Simulation summary

| Compound | Symmetry | System | Method | Calculated lowest direct bandgap [eV] |
|---|---|---|---|---|
| rock-salt BaTe | Fm-3m | +3.6% uniaxial strain along [001], other dimensions held | GW (G0W0@PBE) | 2.918 |